Simulation summary

Q: What does PBEsol on HSE06 geometries give for the Au-Sb pair (Au_Si–Sb_Si) in Si (charge +1, spin 1/2, about Cs symmetry, nucleus: Au with 3 Si at 2.41 to 2.42 Å and 1 Sb at 2.61 Å, part of the defect, 2.42 Å from the atom with the most spin) (remark: transition-metal guests' couplings missed their lab check; the ground state is unsure)?
A: The ¹⁹⁷Au isotropic hyperfine coupling constant is -10.3 MHz and the axial hyperfine constant b of the ¹⁹⁷Au nucleus (where A∥ = a + 2b) is 15.0 MHz.